We ran DFT (PBEsol) on orthorhombic OsK₂Cl₄Br₂ in Imm2, #44 (under 2 GPa pressure) and found that its longest distance from Os to its first shell of neighbours is 2.448 Å and its change in volume is -8.609 %.